Computed values

compound & theory & remark & adsorption energy referenced to the isolated gas-phase atom (negative if bound) [eV] \\
\hline
lone Mo adatom on the Ir-alloyed Cu(100) surface, with Ir in 25% of top-layer sites & GGA-PBEsol & the same calculation in r2SCAN+rVV10 missed its lab check on metal adatoms; the adatom is metastable, as it's lower once it enters or rearranges the surface; functionals disagree on its spin; the added element's arrangement is assumed & -4.592 \\